DFT results

As(OEt)3 adsorbed on bare Cu(111), molecular adsorbate, areal density 0.67 nm⁻² by r²SCAN+rVV10 (remark: this method missed its lab check; at best metastable, as a reacted form is lower in r2SCAN+rVV10) → electronic adsorption energy ΔE_ads, exothermic negative -1.67 eV